First-principles data

formula; case; functional; remark; ionization energy [eV]
Sb₂Se₂Te; two-dimensional structure, in-plane εxx = εyy = -1.6%; DFT (LDA); doubtful; 5.42